DFT results

PBEsol on r²SCAN+rVV10 geometries run on a shorted capacitor of wurtzite Al0.67Sc0.33N (0001) between Pt(111) electrodes, 8 cation planes thick, ordered alloy with zigzag chains of the rarer cation, fcc Pt strained to fit the film, abrupt single-domain model, polarized from bottom to top, with one N moved from the film's outermost layer into the electrode at the top interface, one per 55 Å², neutral cell (remark: not checked against measurements) finished: energy to move that N into the electrode = 2.81 eV